GaP, Hf replacing Ga (HfGa), charge 0, spin 1/2, about D2 symmetry, nucleus: P with 4 Ga at 2.35 to 2.36 Å, 5.97 Å from the atom with the most spin, mean of 4 alike by DD-PBE0 on HSE06 geometries (remark: the isotropic part lacks core polarization) -> ³¹P isotropic hyperfine interaction a<sub>iso</sub> 7.48 MHz, dipolar ³¹P hyperfine coupling T (A∥ = A<sub>iso</sub> + 2T) 0.77 MHz